Compound	Space group	Case	Method	Result
BeZnGe₂N₄	I-4, tetragonal	-	BEEF-vdW	lowest optical phonon frequency at Γ (imaginary shown as negative) 192.4 cm^-1
Hf₂TiS₆	P-3m1, trigonal	-1% biaxial strain in the (0001) plane	r2SCAN+D3(BJ)	lowest optical phonon frequency at Γ (imaginary shown as negative) 20.88 cm^-1
ScNi₂P₂	P-3m1, trigonal	-	PBEsol	lowest optical phonon frequency at Γ (imaginary shown as negative) 146.1 cm^-1; phonon-limited in-plane resistivity ρab at 300 K 23.70 micro-ohm cm; c-axis resistivity due to electron-phonon scattering at 300 K 26.77 micro-ohm cm; electron-phonon coupling strength λ 0.443; 300 K electron mean free path 5.077 nm
In₅P₃As₂	I-4m2, tetragonal	-	GFN1-xTB (tight binding)	lowest optical phonon frequency at Γ (imaginary shown as negative) 30.34 cm^-1
ZrTiGeSi₃	C2, monoclinic	-	PET-OMat-S (machine-learned potential)	lowest optical phonon frequency at Γ (imaginary shown as negative) 131.9 cm^-1
K₂PbHfTe₄	P2/m, monoclinic	at 1 GPa	PET-OMAD-S (machine-learned potential)	lowest optical phonon frequency at Γ (imaginary shown as negative) 33.52 cm^-1
CsTlCaBrI₃	Imm2, orthorhombic	-	PBEsol	lowest optical phonon frequency at Γ (imaginary shown as negative) -35.12 cm^-1; direction-averaged optical dielectric constant 3.864; directionally averaged long-wavelength refractive index 1.966
TaPt₂	Immm, orthorhombic	at 3 GPa	MACE-MPA-0 (machine-learned potential)	lowest optical phonon frequency at Γ (imaginary shown as negative) 93.38 cm^-1